DFT results

CH3CH2CH2/ZrSi2(021) (c < a < b setting, Si-terminated) was studied in rev-vdW-DF2, where its net Bader charge on the adsorbate equals -0.66 e, its work function change on adsorption (one adsorbate per 0.92 nm²) equals -0.49 eV and its highest harmonic wavenumber of the adsorbate equals 3009 cm-1. Within PBEsol, antipolar orthorhombic (Pbca) ZrO2 with Ga on 12.5% of the cation sites and compensating vacancies on 3.12% of the O sites (clamped to the polar phase's (001) plane at +2% biaxial strain, in its own lowest orientation, one quasi-random Zr28Ga4O62 cell) (remark: not checked against measurements) is found to have a shortest edge of the pseudocubic cell of 4.910 Å, a middle edge of the pseudocubic cell of 5.137 Å and a longest edge of the pseudocubic cell of 5.354 Å. the decomposition of surface-bound CH3CH2I to surface-bound CH3CHI and H on Rh(111) with 9.9 coadsorbed CO per nm² (1.01 nm² cell) was studied in optB88-vdW//rev-vdW-DF2 (remark: the same calculation in rev-vdW-DF2 missed its lab check on clean surfaces' barriers), where its activation barrier from the adsorbed reactant equals 1.39 eV and its energy of the transition state relative to the gas-phase reactant equals 0.46 eV. Within harmonic transition-state theory on optB88-vdW//rev-vdW-DF2, the decomposition of surface-bound SiH(CH3)3 to surface-bound Si(CH3)3 and H on Mo(110) with 4.5 coadsorbed N(CH3)2 per nm² (1.12 nm² cell) (remark: the same calculation in rev-vdW-DF2 missed its lab check on clean surfaces' barriers; the layer rearranges into a higher form than its reference, and a lower one may exist; may be too fast, as any rise to the separated fragments isn't counted) is found to have a log10 of the forward rate constant in s⁻¹ (200 °C) of -4.1, a log10 of the forward rate constant in s⁻¹ (300 °C) of -1.6, a log10 of the forward rate constant in s⁻¹ (400 °C) of 0.2 and a log10 of the reaction probability per collision from the gas (300 °C, if the layer doesn't block it) of -13.3.